Simulation summary

compound  space group  theory  calculated minimum vertical band gap [eV]
monoclinic MgCa₃Te₄O₁₆  C2  HSE06  3.558